Compound & System & Theory & Remark & Result \\
\hline
an O vacancy near the interface of Al2O3 on Al0.25Ga0.75N(0001) & 3.9 Å into the amorphous Al2O3 from interface 2, the N face, (000-1), of Al0.25Ga0.75N against Al2O3, at a site bonded to 4 Al & HSE & one site in one model; a metastable level; the glass itself may hold the carrier; this method missed its lab check; includes rebonding & vertical charge transition level above the Al₀.₂₅Ga₀.₇₅N VBM (charge 0 → +1) 1.69 eV; reorganisation energy released in charge state +1 after vertical charge transition from 0 1.63 eV; ΔQ = (Σ m_i ΔR_i²)^½ between charge states +1 and 0 4.1 amu^½ Å \\
V_N near the Si₃N₄/Al₀.₂₅Ga₀.₇₅N interface on the polar faces of Al₀.₂₅Ga₀.₇₅N & 0.8 Å into the Al0.25Ga0.75N from interface 2, the N face, (000-1), of Al0.25Ga0.75N against Si3N4, at a site bonded to 3 Ga + 1 Si & HSE & one site in one model; a metastable level; this method missed its lab check; includes rebonding & vertical charge transition level above the Al₀.₂₅Ga₀.₇₅N VBM (charge +2 → +1) 2.01 eV; reorganisation energy released in charge state +1 after vertical charge transition from +2 1.52 eV; ΔQ = (Σ m_i ΔR_i²)^½ between charge states +2 and +1 4.8 amu^½ Å \\
near-interface Ga dangling bond with three N back-bonds at SiO₂ on both polar faces of Al₀.₂₅Ga₀.₇₅N & 0.6 Å into the Al0.25Ga0.75N from interface 1, the metal face, (0001), of Al0.25Ga0.75N against SiO2 & HSE & one site in one model; this method failed its lab check on Si and SiC & vertical charge transition level above the Al₀.₂₅Ga₀.₇₅N VBM (charge 0 → +1) 1.80 eV; reorganisation energy released in charge state +1 after vertical charge transition from 0 1.28 eV; ΔQ = (Σ m_i ΔR_i²)^½ between charge states +1 and 0 4.4 amu^½ Å \\